Q: What does PBEsol give for cubic PbTiO3?
A: The isotropic shear modulus μ (Hill approximation) is 98.81 GPa, the VRH-averaged elastic modulus E is 252.6 GPa, the elastic stiffness coefficient c11 is 318.1 GPa, the elastic stiffness coefficient c12 is 125.9 GPa and the elastic stiffness coefficient c44 is 100.7 GPa.
Experimentally, it has a C11 of 234 GPa (cubic paraelectric, 783 K) and a C44 of 62 GPa (cubic paraelectric, 783 K). Experimentally, PbTiO3 (P4mm) has a Young's modulus of 81 GPa (298 K).

Task: estimate the r²SCAN result for HgBe3S2Se2 in No. 25.
Answer: electron effective mass m* 0.30 m_e